{"compound": "ordered NaCl0.5Br0.5(11-20) surface", "space_group": "R-3m", "system": "11.9 Å film", "method": "PET-OMat-S+D3(BJ) (machine-learned potential)", "specific surface energy [J/m2]": 0.45}
{"compound": "RuSi3W2Zr3", "system": "(010) surface slab, about 12 Å thick ({10-10} on the underlying hexagonal axes)", "method": "HSE06", "theoretical band gap [eV]": 0.00}